Simulation summary

monoclinic AgAlCdTe3 (Cm, #8) | DFT-r2SCAN | formation energy from the elements: -0.46 eV/atom
monoclinic AuLa4 (C2/m, #12) | DFT-PBEsol | formation energy from the elements: -0.27 eV/atom
tetragonal Ga5IrU (P4/mmm, #123) | DFT-r2SCAN | formation energy from the elements: -0.54 eV/atom
monoclinic In3S2Se2 (C2/m, #12) | r2SCAN+rVV10 | formation energy from the elements: -0.68 eV/atom
monoclinic BNi5Si (Cc, #9) | DFT-r2SCAN | formation energy from the elements: -0.30 eV/atom
cubic Li3Pt (Fm-3m, #225) | DFT-r2SCAN | formation energy from the elements: -0.42 eV/atom
Zr63Os (Im-3m) | DFT-r2SCAN | formation energy from the elements: 0.08 eV/atom
Pb2Pa2O7 (Fd-3m) | DFT-r2SCAN | formation energy from the elements: -2.87 eV/atom